Simulation summary

crystal; symmetry; system; functional; result
ordered CoGa0.2Al0.8; P4/mmm; -; SOGGA; calculated bandgap 0.00 eV
AuSnBi; C2; -; HSE06; calculated bandgap 0.00 eV
Y2Pt2In; P4/mbm; +3% biaxial strain in the (001) plane; SevenNet-l3i5 (machine-learned potential); volume 23.0 A^3/atom
Y3GaSe4S2; P1; +3.6% (001) biaxial strain; r2SCAN; volume 26.1 A^3/atom